crystal & case & method & remark & result \\
\hline
diffusion of the pair of substitutional Si and a vacancy on Al sites along the Σ5 (210)[001] symmetric tilt grain boundary in L12 Al3Sc & - & r²SCAN & not checked against measurements & migration barrier along [001] 1.24 eV; migration barrier along [1$\bar{2}$0] 1.24 eV; minimum migration barrier over directions, relative to the bulk value 0.07 eV; migration barrier in the easiest direction minus the bulk's, plus the segregation energy -1.22 eV \\
otherwise clean pseudomorphic Si$_{0.5}$Ge$_{0.5}$(001)-2×1 on Si (−2.0% in-plane strain) & reaction SiHCl* → SiCl* + H* (decomposition of an adsorbed fragment; the group's H moves to a surface Si atom that is two bonds from its site) bridging the two atoms of one dimer (Si and Si), 2.36 nm² cell & transition-state theory on rev-vdW-DF2//r2SCAN+rVV10 & r2SCAN+rVV10 missed its lab check on barriers; one random arrangement of the alloy & base-10 logarithm of the barrier-crossing rate constant in s⁻¹ at 400 °C 5.8; base-10 logarithm of the barrier-crossing rate constant in s⁻¹ at 600 °C 7.5; base-10 logarithm of the barrier-crossing rate constant in s⁻¹ at 800 °C 8.6; base-10 logarithm of the barrier-crossing rate constant in s⁻¹ at 1000 °C 9.3 \\